DFT results

DFT (r2SCAN) gives a neutral silver monovacancy in Ag3Ga3Mg in R-3, rhombohedral (28-atom cell) a mean outward NN displacement Δr around the defect of -0.125 Å and a maximum host-atom displacement of 0.758 Å.

DFT (r2SCAN) predicts that a neutral magnesium-on-nickel antisite in MgNi4Sc in F-43m, cubic (24-atom cell) has a mean outward NN displacement Δr around the defect of 0.042 Å and a maximum host-atom displacement of 0.096 Å.

DFT (r2SCAN) predicts that a neutral Al-on-P antisite (next to 2 Al and 2 Ga) in Ga4AlP4As in I-4m2 (50-atom cell) has a mean outward NN displacement Δr around the defect of 0.144 Å and a maximum host-atom displacement of 0.191 Å.

DFT (r2SCAN) predicts that a neutral gold monovacancy in AuBiSr in F-43m, cubic (24-atom cell) has a mean outward NN displacement Δr around the defect of -0.103 Å and a maximum host-atom displacement of 0.294 Å.

DFT (r2SCAN) gives a neutral copper monovacancy in CuF4Sr in I4/mcm, tetragonal (24-atom cell) a mean outward NN displacement Δr around the defect of 0.267 Å and a maximum host-atom displacement of 1.044 Å.

DFT (r2SCAN) predicts that a neutral Ni vacancy (4-fold site) in Y2Ni3IrGe4 in P-4m2 (30-atom cell) has a mean outward NN displacement Δr around the defect of -0.090 Å and a maximum host-atom displacement of 0.120 Å.

DFT (r2SCAN) gives a neutral Ag vacancy (site 2 of 3) in Ag5Al3 in C2/m (24-atom cell) a mean outward NN displacement Δr around the defect of -0.039 Å and a maximum host-atom displacement of 0.069 Å.

DFT (r2SCAN) predicts that a neutral titanium monovacancy (site 2 of 2) in Hf3N6Ti2V in P3m1, trigonal (48-atom cell) has a mean outward NN displacement Δr around the defect of 0.068 Å and a maximum host-atom displacement of 0.231 Å.

DFT (r2SCAN) gives a neutral rhodium monovacancy in AgMg4Pd2Rh in R-3m, rhombohedral (32-atom cell) a mean outward NN displacement Δr around the defect of -0.006 Å and a maximum host-atom displacement of 0.046 Å.

DFT (r2SCAN) gives a neutral strontium monovacancy (12-fold site) in La3Si4Sr3 in C2, monoclinic (30-atom cell) a mean outward NN displacement Δr around the defect of -0.053 Å and a maximum host-atom displacement of 0.235 Å.

DFT (r2SCAN) predicts that a neutral Ru vacancy (site 1 of 3) in La2Ru3CoGa4 in P-4m2 (30-atom cell) has a mean outward NN displacement Δr around the defect of -0.267 Å and a maximum host-atom displacement of 0.284 Å.

DFT (r2SCAN) gives a neutral gallium monovacancy (site 4 of 4) in AlGa4In3Sb8 in Cm, monoclinic (48-atom cell) a mean outward NN displacement Δr around the defect of -0.183 Å and a maximum host-atom displacement of 0.267 Å.